Compound, Space group, System, Functional, Remark, Result
Pt(111)/monoclinic HfO₂(010)/Pt(111) stack, -, "Hf atom (bonded to 5 O at 1.99 to 2.25 Å, 1 F at 2.11 Å and 1 Pt at 3.20 Å; bonded to the added F; 3.0 Å into the monoclinic HfO2(010) from the electrode's outer plane) at F on O's site (2.4 Å into the monoclinic HfO2(010) from the electrode's outer plane) in a stack", LAK ΔSCF on r²SCAN geometries, atoms' shifts narrowly missed their lab check; one small model of the interface; the frozen core made Hf's shifts 21% too large in test molecules, "EB(Hf 4f, with defect) − EB(Hf 4f, same atom without defect) 0.38 eV"
monoclinic HfO2, P21/c, "La on Hf's site next to S on O's site, charge +1, on the O site with 3 Hf at 2.04 to 2.14 Å, atom: Hf with 6 O at 2.03 to 2.26 Å and 1 S at 2.52 Å, 2.3 Å from the defect", HSE06 ΔSCF on r²SCAN geometries, "such values missed their lab check, which had only other elements; the frozen core may make Hf's shifts 10 to 20% too large", ΔBE(Hf 4f) vs. defect-free bulk 0.26 eV
monoclinic HfO2(010) between Mo(110) electrodes with 5.6 more O per nm², -, Hf atom (bonded to 6 O at 2.04 to 2.23 Å; 2.1 Å from the defect's centre; 3.2 Å into the monoclinic HfO2(010) from the electrode's outer plane) at an O vacancy (4.4 Å into the monoclinic HfO2(010) from the electrode's outer plane) in a stack, PBEsol ΔSCF on r²SCAN geometries, atoms' shifts narrowly missed their lab check; one small model of the interface; the shift's zero is unsure by a few tenths of an eV; the frozen core made Hf's shifts 21% too large in test molecules, binding-energy shift of the Hf 4f photoelectron line from its mean position in defect-free m-HfO₂(010) at 3–5.5 Å from the metal -0.91 eV; initial-state binding-energy shift ΔE_init of Hf 4f w.r.t. the site average in pristine m-HfO₂(010) at a distance of 3 to 5.5 Å from the metal -0.70 eV; final-state (screening) component of the Hf 4f binding-energy shift with respect to the mean peak position 3–5.5 Å from the metal in monoclinic HfO₂(010) without the defect -0.21 eV
amorphous HfO2 on amorphous Al2O3, -, Hf atom (bonded to 1 H at 1.98 Å and 6 O at 2.03 to 2.30 Å; bonded to the added H; 5.7 Å into the amorphous HfO2 from the other interface) at interstitial H (charge -1; 4.2 Å into the amorphous HfO2 from the interface) in a stack, PBEsol ΔSCF on HSE06 geometries, atoms' shifts narrowly missed their lab check; one small model of the interface; includes a wider rearrangement of the stack; the frozen core made Hf's shifts 21% too large in test molecules, "EB(Hf 4f, with defect) − EB(Hf 4f, same atom without defect) -0.23 eV; Hf 4f chemical shift due to initial-state effects, relative to the same atom in the defect-free system -0.13 eV; contribution of final-state screening to the hafnium 4f XPS shift compared with the same atom without the defect -0.10 eV"
amorphous HfO₂ on an amorphous In₂O₃ substrate, -, Hf atom (bonded to 6 O at 2.02 to 2.23 Å; 3.3 Å from the defect's centre; 0.6 Å into the amorphous HfO2 from the interface) at an O vacancy with added N (charge +5; 1.6 Å into the amorphous In2O3 from the interface) in a stack, PBEsol ΔSCF on HSE06 geometries, atoms' shifts narrowly missed their lab check; one small model of the interface; includes a wider rearrangement of the stack; atoms move off their sites; the frozen core made Hf's shifts 21% too large in test molecules, Hf 4f chemical shift from the average binding energy in the bulk-like region of the amorphous HfO₂ in the absence of the defect 0.44 eV; initial-state contribution to the Hf 4f core-level shift relative to the mean line position inside defect-free amorphous HfO₂ 0.52 eV; final-state relaxation component of the hafnium 4f photoemission shift from the average line inside the amorphous HfO₂ before the defect is introduced -0.08 eV
W(110)/m-HfO₂(010)/W(110) MIM structure with 5.6 added oxygen atoms per nm², -, Hf atom (bonded to 8 O at 2.01 to 2.36 Å; bonded to the added O; 3.1 Å into the monoclinic HfO2(010) from the electrode's outer plane) at interstitial O (1.3 Å outside the electrode's outer plane) in a stack, PBEsol ΔSCF on r²SCAN geometries, "atoms' shifts narrowly missed their lab check; one small model of the interface; a final state screened by an electron from the metal, up to 1 eV under the poorly screened one; the frozen core made Hf's shifts 21% too large in test molecules", "EB(Hf 4f, with defect) − EB(Hf 4f, same atom without defect) 0.54 eV; Hf 4f chemical shift due to initial-state effects, relative to the same atom in the defect-free system 0.47 eV; contribution of final-state screening to the hafnium 4f XPS shift compared with the same atom without the defect 0.07 eV"
amorphous HfO2 on monolayer WSe2, -, Hf atom (bonded to 7 O at 1.78 to 2.57 Å; 1.8 Å from the defect's centre; 2.4 Å into the amorphous HfO2 from the interface) at an O dangling bond (backed by one Hf) (charge -1; 1.0 Å into the amorphous HfO2 from the interface) in a stack, HSE06 ΔSCF on HSE06+D3(BJ) geometries, atoms' shifts narrowly missed their lab check; one small model of the interface; the frozen core made Hf's shifts 21% too large in test molecules, Hf 4f chemical shift from the average binding energy in the bulk-like region of the amorphous HfO₂ in the absence of the defect -1.55 eV
amorphous HfO2 on amorphous SiO2, -, Hf atom (bonded to 6 O at 2.01 to 2.22 Å; 4.2 Å from the defect's centre; 1.5 Å into the amorphous HfO2 from the interface) at interstitial O (charge -2; 0.3 Å into the amorphous SiO2 from the interface) in a stack, r²SCAN ΔSCF on HSE06 geometries, atoms' shifts narrowly missed their lab check; one small model of the interface; includes a wider rearrangement of the stack; atoms move off their sites; the frozen core made Hf's shifts 21% too large in test molecules, "EB(Hf 4f, with defect) − EB(Hf 4f, same atom without defect) -0.28 eV"
HfO2/SiO2 on Si(110), -, Hf atom (bonded to 6 O at 1.89 to 2.72 Å; 5.2 Å from the defect's centre; 2.2 Å into the amorphous HfO2 from the SiO2/HfO2 interface nearest the channel's lower face) at interstitial H (charge -1; 3.7 Å into the amorphous HfO2 from the SiO2/HfO2 interface nearest the channel's lower face) in a stack, PBEsol ΔSCF on HSE06 geometries, "atoms' shifts narrowly missed their lab check; one small model of the interface; includes a wider rearrangement of the stack; without the defect, a final state kept from drawing electrons into an empty level; a final state kept from drawing electrons into an empty level; the frozen core made Hf's shifts 21% too large in test molecules", "EB(Hf 4f, with defect) − EB(Hf 4f, same atom without defect) 0.16 eV; Hf 4f chemical shift due to initial-state effects, relative to the same atom in the defect-free system 0.19 eV; contribution of final-state screening to the hafnium 4f XPS shift compared with the same atom without the defect -0.03 eV"
α-aluminium oxide, No. 167, "complex formed by hafnium on the aluminum site and interstitial oxygen, charge +1, atom: Hf with 7 O at 1.99 to 2.25 Å, part of the defect", PBEsol ΔSCF on r²SCAN geometries, "such values missed their lab check, which had only other elements; the frozen core may make Hf's shifts 10 to 20% too large", Hf 4f XPS chemical shift vs. Hf on the Al site (q = +1) -0.16 eV
orthorhombic Hf₀.₅Zr₀.₅O₂ capacitor with W(001) electrodes and 6.0 excess oxygen atoms per nm², -, Hf atom (bonded to 6 O at 2.02 to 2.71 Å and 1 N at 2.14 Å; bonded to the added N; 3.0 Å into the orthorhombic Hf0.5Zr0.5O2 from the electrode's outer plane that the polarization points away from) at N on O's site (1.3 Å outside the electrode's outer plane that the polarization points away from) in a stack, r²SCAN ΔSCF, "atoms' shifts narrowly missed their lab check; one small model of the interface; the stack has a lower, rebuilt form; the frozen core made Hf's shifts 21% too large in test molecules", "EB(Hf 4f, with defect) − EB(Hf 4f, same atom without defect) -0.36 eV"
amorphous HfO2 on amorphous InGa3Zn2O8, -, Hf atom (bonded to 6 O at 2.01 to 2.25 Å and 1 F at 2.20 Å; bonded to the added F; 0.2 Å into the amorphous HfO2 from the interface) at an O vacancy with added 2 F (charge +2; 1.5 Å into the amorphous HfO2 from the interface) in a stack, r²SCAN ΔSCF on HSE06 geometries, atoms' shifts narrowly missed their lab check; one small model of the interface; includes a wider rearrangement of the stack; the frozen core made Hf's shifts 21% too large in test molecules, Hf 4f chemical shift from the average binding energy in the bulk-like region of the amorphous HfO₂ in the absence of the defect -0.05 eV
HfO₂/Si(001), -, Hf atom (bonded to 7 O at 2.03 to 2.35 Å; 2.8 Å from the defect's centre; 3.1 Å into the amorphous HfO2 from the interface) at an O vacancy with added H (charge +1; 1.7 Å into the amorphous HfO2 from the interface) in a stack, HSE06 ΔSCF, atoms' shifts narrowly missed their lab check; one small model of the interface; atoms move off their sites; the passivant doesn't stay bonded at the defect; the frozen core made Hf's shifts 21% too large in test molecules, "EB(Hf 4f, with defect) − EB(Hf 4f, same atom without defect) 0.30 eV"